Computed values

DD-RSH-CAM gives HgGeF6 (R-3m) (in the unit cell of HgHfF6) a computed minimum direct energy gap of 8.365 eV. MACE-MPA-0 (machine-learned potential) predicts that MgScIrSi (F-43m) has a ΔHf of -0.52 eV per atom. DFT (r2SCAN) predicts that Li2ThSnSe4 (P2/m) has an a of 6.869 Å, a cell parameter along the b axis of 4.222 Å, a lattice parameter c of 7.362 Å, a mass density of 5.633 g/cc, an average nearest-neighbor distance ⟨dNN⟩ of 2.887 Å and a ∠(a, c) of the conventional cell of 110.0 degrees. optB86b-vdW predicts that FrLuTe2 (P6_3/mmc) (remark: doubtful: it includes the strain energy of another functional's geometry) has a ΔHf of -1.32 eV per atom. hybrid DFT (HSE06) gives WCuAl (Fmmm) a computed energy gap of 0.00 eV. DFT (r2SCAN) gives Li2ZnSnS3Se (P1) an average electron effective mass of 0.37 m₀. HISS+SOC gives MgRh2B2 (I4/mmm) (on the lattice of MgCo2B2) a computed energy gap of 0.00 eV. hybrid DFT (HSE06) gives ZrRu4Si3 (P4/mmm) a ΔHf of -0.90 eV per atom.